Simulation summary

clean (-111)-oriented monoclinic HfO2 surface, surface O atom (bonded to 2 Hf, and to Si of the adsorbate; level with the adsorbate-free surface's top heavy atom) beside intact adsorbed SiH4, adsorbate coverage of 0.76 per nm² by r2SCAN ΔSCF on r2SCAN+rVV10 geometries (remark: its lab check passed, but had no case like this; at best metastable, as a reacted form is lower) → E_B(O 1s) (adsorbate-free surface E_vac = 0, calibrated to one experimental line) 535.37 eV, ΔE_B(O 1s) relative to the substrate line -0.12 eV, O 1s XPS shift due to initial-state effects, measured from the substrate's own peak -0.55 eV, screening component of the substrate-referenced oxygen 1s binding-energy shift 0.43 eV
Si0.5Ge0.5(100) with Si–OH and Ge–H on every dimer, alternating sides along the dimer row, O atom (in CO; bonded to C) of reacted CO (inserted into a surface Ge-Si bond), adsorbate coverage of 0.82 per nm² by r2SCAN ΔSCF on r2SCAN+rVV10 geometries (remark: one random arrangement of the alloy; other products may be lower; less sure, as electrons probably drifted into a level that the hole pulls down) → E_B(O 1s) (adsorbate-free surface E_vac = 0, calibrated to one experimental line) 535.39 eV
clean (101) face of TiO2 in the anatase structure, surface O atom (bonded to 2 Ti, and to Si of the adsorbate; 0.1 Å above the adsorbate-free surface's top heavy atom) beside reacted SiH2Cl2 (split into ClH2Si (on O and Ti) and Cl (on Ti)), adsorbate coverage of 0.86 per nm² by HSE06 ΔSCF on r2SCAN+rVV10 geometries (remark: its lab check passed, but had no case like this; other products may be lower) → E_B(O 1s) (adsorbate-free surface E_vac = 0, calibrated to one experimental line) 536.73 eV, ΔE_B(O 1s) relative to the substrate line 1.08 eV
amorphous InGaZnO4 with 6.9 OH per nm², surface O atom (bonded to H and Ga, and to Ti of the adsorbate; 1.2 Å below the adsorbate-free surface's top heavy atom) beside the adsorbed product of the step O-TiCl3* + H2O → O-TiCl2(OH)* + HCl (earlier: TiCl4 binds at O-H and loses Cl as HCl), coverage 0.86 per nm² by PBEsol ΔSCF on r2SCAN+rVV10 geometries (remark: its lab check passed, but had no case like this; one small patch, and a learned potential made the glass; the surface is metastable, as it has a lower form; the product may have lower forms) → E_B(O 1s) (adsorbate-free surface E_vac = 0, calibrated to one experimental line) 536.51 eV, ΔE_B(O 1s) relative to the substrate line 1.87 eV
clean (-111)-oriented monoclinic ZrO2 surface, surface O atom (bonded to 3 Zr, and to S of the adsorbate; 0.2 Å below the adsorbate-free surface's top heavy atom) beside reacted SF4 (split into F3S (on O and Zr) and F (on Zr)), adsorbate coverage of 0.75 per nm² by HSE06 ΔSCF on r2SCAN+rVV10 geometries (remark: its lab check passed, but had no case like this; other products may be lower) → E_B(O 1s) (adsorbate-free surface E_vac = 0, calibrated to one experimental line) 538.56 eV, ΔE_B(O 1s) relative to the substrate line 3.38 eV
silanol-terminated SiO2 (α-cristobalite, (101) face) with 4.9 single ≡Si–OH sites per nm², O atom (in C4H13N2OSi; bonded to H and Si; accepting an H bond from O, donating an H bond to O) of the adsorbed product of the step O-SiH(NMe2)2* + H2O2 → O-Si(NMe2)2(OH)* + H2O (earlier: SiH(NMe2)3 binds at O-H and loses NMe2 as HNMe2), adsorbate coverage of 0.61 per nm² by PBEsol ΔSCF on r2SCAN+rVV10 geometries (remark: its lab check passed, but had no case like this; the product may have lower forms) → E_B(O 1s) (adsorbate-free surface E_vac = 0, calibrated to one experimental line) 538.50 eV, ΔE_B(O 1s) relative to the substrate line 0.56 eV
hydroxylated alpha-phase Al2O3 (0001) with 15.3 × 10¹⁴ bridging OH groups per cm², surface O atom (bonded to H and 2 Al, and to W of the adsorbate; donating 2 H bonds to O; level with the adsorbate-free surface's top heavy atom; one of 2 alike) beside the adsorbed product of the step O-H* + W(NtBu)2(NMe2)2 → O-W(NtBu)2(NMe2)* + HNMe2, adsorbate coverage of 0.73 per nm² by HSE06 ΔSCF on r2SCAN+rVV10 geometries (remark: its lab check passed, but had no case like this; the product may have lower forms) → E_B(O 1s) (adsorbate-free surface E_vac = 0, calibrated to one experimental line) 535.47 eV, ΔE_B(O 1s) relative to the substrate line 1.32 eV
bare β-Si3N4(0001), O atom (bonded to H and C, and to Si of the surface; donating an H bond to O) of intact adsorbed hexafluoroacetylacetone (enol), coverage 0.67 per nm² by PBEsol ΔSCF on r2SCAN+rVV10 geometries (remark: its lab check passed, but had no case like this; the surface is metastable, as it has a lower form; at best metastable, as a reacted form is lower) → E_B(O 1s) (adsorbate-free surface E_vac = 0, calibrated to one experimental line) 540.00 eV